Computed values

When the oxidative addition Ru(C$_{6}$H$_{6}$)(g) + H$_{2}$O(g) → RuH(C$_{6}$H$_{6}$)(OH)(g) is calculated with transition-state theory with Eckart tunneling on PBE0-D3(BJ)//ωB97X-D3(BJ) (ωB97X-V for some structures) (remark: the same calculation in ωB97M-V missed its lab check on rates; needs a change of spin, so may be far slower; may be far slower at low pressure), the log10 of the rate constant in cm³ molecule⁻¹ s⁻¹ (100 °C, singlet path, high-pressure limit) is -16.7, the log10 of the rate constant in cm³ molecule⁻¹ s⁻¹ (200 °C, singlet path, high-pressure limit) is -16.0, the log10 of the rate constant in cm³ molecule⁻¹ s⁻¹ (300 °C, singlet path, high-pressure limit) is -15.4 and the log10 of the rate constant in cm³ molecule⁻¹ s⁻¹ (400 °C, singlet path, high-pressure limit) is -15.0.
When the vapor-phase conversion of Rh(acac)(CO) into RhH(CH$_{3}$O)(acac)(CO) by oxidative addition of CH$_{3}$OH (acac: acetylacetonate) is calculated with transition-state theory with Eckart tunneling on PBE0-D3(BJ)//ωB97X-D3(BJ) (remark: the same calculation in ωB97M-V missed its lab check on rates; may be far slower at low pressure), the log10 of the rate constant in cm³ molecule⁻¹ s⁻¹ (100 °C, high-pressure limit) is -16.3, the log10 of the rate constant in cm³ molecule⁻¹ s⁻¹ (200 °C, high-pressure limit) is -16.0, the log10 of the rate constant in cm³ molecule⁻¹ s⁻¹ (300 °C, high-pressure limit) is -15.8 and the log10 of the rate constant in cm³ molecule⁻¹ s⁻¹ (400 °C, high-pressure limit) is -15.6.
When the gas-phase abstraction Ru(dmpd)2 + H → Ru(CH3C(CH2)CHC(CH2)CH2)(dmpd) + H2 (dmpd: 2,4-dimethylpentadienyl) is calculated with transition-state theory with Eckart tunneling on PBE0-D3(BJ)//ωB97X-D3(BJ) (remark: not checked against measurements), the log10 of the rate constant in cm³ molecule⁻¹ s⁻¹ (100 °C, high-pressure limit) is -13.2, the log10 of the rate constant in cm³ molecule⁻¹ s⁻¹ (200 °C, high-pressure limit) is -12.7, the log10 of the rate constant in cm³ molecule⁻¹ s⁻¹ (300 °C, high-pressure limit) is -12.4 and the log10 of the rate constant in cm³ molecule⁻¹ s⁻¹ (400 °C, high-pressure limit) is -12.1.
When the gas-phase reaction NH3 + SiCl(OSiH3)3 → HCl + Si(NH2)(OSiH3)3 (second reactant: a molecular model of a chloride; surface modeled: silica) is calculated with transition-state theory with Eckart tunneling on PBE0-D3(BJ)//ωB97X-D3(BJ) (remark: not checked against measurements), the log10 of the rate constant in cm³ molecule⁻¹ s⁻¹ (100 °C, high-pressure limit) is -20.2, the log10 of the rate constant in cm³ molecule⁻¹ s⁻¹ (200 °C, high-pressure limit) is -19.0, the log10 of the rate constant in cm³ molecule⁻¹ s⁻¹ (300 °C, high-pressure limit) is -18.2 and the log10 of the rate constant in cm³ molecule⁻¹ s⁻¹ (400 °C, high-pressure limit) is -17.7.
When the vapor-phase ligand metathesis of MoBr$_{4}$ with Si$_{2}$H$_{6}$ giving MoHBr$_{3}$ and SiH$_{3}$SiH$_{2}$Br is calculated with transition-state theory with Eckart tunneling on PBE0-D3(BJ)//ωB97X-D3(BJ) (remark: not checked against measurements), the log10 of the rate constant in cm³ molecule⁻¹ s⁻¹ (100 °C, high-pressure limit) is -25.5, the log10 of the rate constant in cm³ molecule⁻¹ s⁻¹ (200 °C, high-pressure limit) is -23.0, the log10 of the rate constant in cm³ molecule⁻¹ s⁻¹ (300 °C, high-pressure limit) is -21.3 and the log10 of the rate constant in cm³ molecule⁻¹ s⁻¹ (400 °C, high-pressure limit) is -20.2.
We ran transition-state theory with Eckart tunneling on PBE0-D3(BJ)//ωB97X-D3(BJ) on the gas-phase conversion of In(CH$_{3}$)$_{3}$ to In(CH$_{3}$)$_{2}$I via protonolysis by HI with release of CH$_{4}$ (remark: the same calculation in ωB97M-V missed its lab check on rates) and found that its log10 of the rate constant in cm³ molecule⁻¹ s⁻¹ (100 °C, high-pressure limit) is -13.7, its log10 of the rate constant in cm³ molecule⁻¹ s⁻¹ (200 °C, high-pressure limit) is -13.7, its log10 of the rate constant in cm³ molecule⁻¹ s⁻¹ (300 °C, high-pressure limit) is -13.6 and its log10 of the rate constant in cm³ molecule⁻¹ s⁻¹ (400 °C, high-pressure limit) is -13.6.
When the gas-phase oxidative addition Rh(acac)(cod) + Si2H6 → Rh(SiH3)2(acac)(cod) (acac: acetylacetonate, cod: 1,5-cyclooctadiene) is calculated with transition-state theory with Eckart tunneling on r2SCAN-D4//ωB97X-D3(BJ) (remark: the same calculation in ωB97M-V missed its lab check on rates; may be far slower at low pressure), the log10 of the rate constant in cm³ molecule⁻¹ s⁻¹ (100 °C, high-pressure limit) is -21.8, the log10 of the rate constant in cm³ molecule⁻¹ s⁻¹ (200 °C, high-pressure limit) is -20.4, the log10 of the rate constant in cm³ molecule⁻¹ s⁻¹ (300 °C, high-pressure limit) is -19.5 and the log10 of the rate constant in cm³ molecule⁻¹ s⁻¹ (400 °C, high-pressure limit) is -18.8.
When the gas-phase reaction MoH2Cp2 + Si(OH)(NH2)3 → MoH(OSi(NH2)3)Cp2 + H2 (second reactant: a molecular model of a silanol on nitride; surface modeled: silicon nitride) is calculated with transition-state theory with Eckart tunneling on ωB97M-V//ωB97X-D3(BJ) (remark: not checked against measurements), the log10 of the rate constant in cm³ molecule⁻¹ s⁻¹ (100 °C, high-pressure limit) is -42.9, the log10 of the rate constant in cm³ molecule⁻¹ s⁻¹ (200 °C, high-pressure limit) is -37.1, the log10 of the rate constant in cm³ molecule⁻¹ s⁻¹ (300 °C, high-pressure limit) is -33.3 and the log10 of the rate constant in cm³ molecule⁻¹ s⁻¹ (400 °C, high-pressure limit) is -30.7.